Calculated properties

bare α-Al2O3(0001), surface Al atom (bonded to 5 O; 0.7 Å below the adsorbate-free surface's top heavy atom) beside reacted SiH2 (split into Si (on O) and 2 × H (on Al)), coverage 0.73 per nm² / r²SCAN ΔSCF on r²SCAN+rVV10 geometries (remark: its lab check passed, but had no case like this; other products may be lower) / Al 2p3/2 binding energy shift relative to the substrate peak: 0.08 eV / initial-state Al 2p3/2 chemical shift referenced to the substrate signal: -0.11 eV / Al 2p3/2 XPS shift due to final-state effects, measured from the substrate's own peak: 0.19 eV
adlayer of Cp on Si-terminated ZrSi2(021) (axes c < a < b), slab cell with a surface area of 1.53 nm² / RPBE//rev-vdW-DF2 (remark: not checked against measurements) / average formation energy per adsorbed species at 0.7 per square nanometre, relative to CH4 and H2 in the gas phase: 6.55 eV / average formation energy per adsorbed species at 1.3 per square nanometre, relative to CH4 and H2 in the gas phase: 6.58 eV / average formation energy per adsorbed species at 2.0 per square nanometre, relative to CH4 and H2 in the gas phase: 6.71 eV / average formation energy per adsorbed species at 2.6 per square nanometre, relative to CH4 and H2 in the gas phase: 6.84 eV / average formation energy per adsorbed species at 3.3 per square nanometre, relative to CH4 and H2 in the gas phase: 6.98 eV / average formation energy per adsorbed species at 3.9 per square nanometre, relative to CH4 and H2 in the gas phase: 7.10 eV